Simulation summary

PBEsol gives a (010) film of LaPTe (about 8 Å thick (on the ordered crystal's own axes)) (remark: doubtful: the gap is so narrow that the bands may be crossed or inverted) a calculated E_g of 0.14 eV.
vdW-DF-C09 gives a (010) slab of Sr2HfPbO6 (space group P21/c, No. 14) (11.8 Å film) a calculated E_g of 1.84 eV.